Calculated properties

r2SCAN gives hexagonal Ba3Cr2MoO9 in P63/mmc a shear elastic modulus of 86 GPa and a Young modulus of 215 GPa. r2SCAN+rVV10 predicts that orthorhombic Mg2(PO4)Cl in Pna21 has a shear elastic modulus of 41 GPa and a Young modulus of 105 GPa. r2SCAN gives CoPt2 in I4/mmm a shear elastic modulus of 99 GPa and a Young modulus of 261 GPa. r2SCAN+rVV10 gives triclinic Cu15Cd8TiSn8Te16S16 in P1 a shear elastic modulus of 20 GPa and a Young modulus of 54 GPa. r2SCAN gives rhombohedral Li3Rh2Bi2 in R-3m a shear elastic modulus of 30 GPa and a Young modulus of 79 GPa. r2SCAN+rVV10 predicts that Sb16Te3 in R-3m has a shear elastic modulus of 25 GPa and a Young modulus of 63 GPa. r2SCAN gives orthorhombic ordered Hf2.5Zr2.5Ga3 in Amm2 a shear elastic modulus of 76 GPa and a Young modulus of 189 GPa. r2SCAN+rVV10 predicts that rhombohedral Ca3Lu4O9 in R3 has a shear elastic modulus of 55 GPa and a Young modulus of 145 GPa. r2SCAN+rVV10 gives LiSc3Pt4 in Im-3m a shear elastic modulus of 31 GPa and a Young modulus of 87 GPa. r2SCAN+rVV10 predicts that CaZrV2O8 in C2/c has a shear elastic modulus of 49 GPa and a Young modulus of 131 GPa. r2SCAN+rVV10 predicts that orthorhombic BiSnSe2I in Pnma has a shear elastic modulus of 12 GPa and a Young modulus of 30 GPa. r2SCAN+rVV10 predicts that RuZn16Sn15Sb16As16 in P1 has a shear elastic modulus of 31 GPa and a Young modulus of 78 GPa.